* AlRuGa (Cmcm, no. 63): hybrid DFT (HSE06) volume per atom 13.7 A^3/atom
* Ta2W (I4/mmm, no. 139): MACE-MPA-0 (machine-learned potential) (remark: without LO-TO splitting) highest phonon wavenumber at q = 0 (without LO–TO splitting) 171 cm^-1
* ScW5 (P2/m, no. 10): hybrid DFT (HSE06) volume per atom 16.3 A^3/atom
* Cd2BN2Cl (C2/c): DFT (LDA) harmonic mean of the directional hole effective masses 0.991 mₑ